| Crystal | Symmetry | Case | Functional | Remark | Result |
|---|---|---|---|---|---|
| a free-standing (110) film of 5 cation layers cut from polar orthorhombic (Pca21) HfO2 | - | polar axis c, bare | r²SCAN+rVV10 | not checked against measurements | effective coordination number (ECN) in cation layer 1, counting from the face with higher E_vac 4.5; effective coordination number (ECN) in cation layer 2, counting from the face with higher E_vac 6.7; effective coordination number (ECN) in cation layer 3, counting from the face with higher E_vac 6.8; effective coordination number (ECN) in cation layer 4, counting from the face with higher E_vac 6.7; effective coordination number (ECN) in cation layer 5, counting from the face with higher E_vac 5.3 |
| surface-bound MoO(OH)Br2 on silicon-terminated tetragonal MoSi2(112) | - | - | r²SCAN+rVV10//rev-vdW-DF2 | the same calculation in rev-vdW-DF2 missed its lab check; the surface itself rearranges | formation energy referenced to solid Mo and gas-phase HBr, H2O and H2 -4.41 eV |
| amorphous oxide with a metal composition of In:Ga:Zn = 2:1:1 | - | O atom (neighbours In at 2.09 Å (which has 5 O), In at 2.12 Å (4 O), In at 2.18 Å (6 O), In at 2.53 Å (6 O); 2.87 Å from the defect) at interstitial H (charge -1; as H on metal; nearest metals In at 1.7 Å, Zn at 2.3 Å, Ga at 3.0 Å, In at 3.4 Å and In at 3.4 Å) | r²SCAN | not checked against measurements; a learned potential made the glass; usually not the lowest form at this charge; without the cell's charged background, about 0.2 eV higher per unit of positive charge; with the core hole its sign may differ | initial-state ΔBE(O 1s) vs. the O mean in the defect-free film -0.67 eV; initial-state O 1s core-level binding energy shift relative to the same atom in the defect-free structure -0.60 eV |
| Ba-substituted perovskite SrTiO3 (3 Ba on Sr sites per 4 formula units) | - | lowest arrangement found, (111) film at +2% biaxial strain, space group Pm, pseudocubic axes a ≤ b ≤ c | PBEsol on r²SCAN+rVV10 geometries | not checked against measurements; for one orientation of the dopants | average a-axis dynamical effective charge of titanium 6.01 e; mean Ti BEC along b 5.92 e; average Born effective charge of Ti along the c axis 5.92 e; average a-axis dynamical effective charge of oxygen -2.91 e; mean O BEC along b -2.89 e; average Born effective charge of O along the c axis -2.89 e |
| the reaction COOH* → CO2* + H* on Al/Ni-terminated NiAl(110) | - | - | rev-vdW-DF2 | - | O-H bond length in the transition state (breaking bond) 1.27 Å; ν_imag of the transition state (magnitude, slab frozen) 1299 cm^-1; net atomic Bader charges summed over the adsorbate in the transition state -1.26 e; zero-point vibrational energy correction to the forward reaction barrier -0.21 eV |
| a free-standing (011) film of 8 cation layers cut from polar orthorhombic (Pca21) ZrO2 | - | polar axis c, with 2 × (F⁻ added on the positive face and O replaced by F on the negative face) per 38 Å² cell | HSE06 on r²SCAN+rVV10 geometries | this method missed its lab check; it may have no barrier to the lower form; only metastable; the k-mesh can miss a band edge | IP (bulk VBM, P⁺ surface) 6.96 eV; E_vac − E_VBM(bulk) at the negative polar surface 6.60 eV |
| sinoite (disilicon dinitride oxide) | - | complex of a vacancy on the nitrogen sublattice and an oxygen antisite on the nitrogen site, charge +1, spin 1/2, about C1 symmetry, nucleus: Si with 1 O at 1.61 Å and 2 N at 1.70 to 1.72 Å, with the most spin | PBEsol on HSE06 geometries | this charge is never the stable one | N↑ − N↓ in the atom's Voronoi cell 0.262 electrons |
| unmodified ruthenium (0001) | - | ordered monolayer of the sulfonic acid C12H26O3S (R-SO3H → RSO3* + ½ H2, R = dodecyl), 3.17 molecules per nm², 1 per cell | optB88-vdW on rev-vdW-DF2 geometries | not checked against measurements | reaction energy per molecule relative to the uncoated surface and gas-phase molecules (negative = favorable) -3.06 eV |
| LaSi2 | I41/amd | La vacancy | r²SCAN | - | defect relaxation volume (96-site supercell) -7.0 Å3 |
| gas-phase ion-pair formation e⁻ + BMe2(OMe) → BMe2⁺ + OCH3⁻ + e⁻ | - | - | B2GP-PLYP-D3(BJ)//ωB97X-D3(BJ) | not checked against measurements | 0 K thermochemical limit for the reaction 10.30 eV |
| a Ge dangling bond (backed by two Si and one Ge) near the interface of SiO2 on relaxed Si0.25Ge0.75(001) | - | 0.9 Å into the Si0.25Ge0.75 from interface 1, total charge 0, reaction: Ge-H → bare Ge + H in a nearby bond | RPBE + transition-state theory with a kT/h prefactor | one path at one site in one model; the same calculation in HSE06 missed its lab check | log₁₀ of the forward reaction rate (s⁻¹) including zero-point energy at 125 °C -10.5; log₁₀ of the forward reaction rate (s⁻¹) including zero-point energy at 400 °C -0.7 |
| Sn-doped orthorhombic Pbcn ZrO2 with 25% of cation sites doped | - | stress-free, one quasi-random Zr24Sn8O64 cell | HSE06 on r²SCAN+rVV10 geometries | not checked against measurements | energy difference from the polar Pca2_1 phase, E − E(Pca2_1) -46.9 meV per formula unit |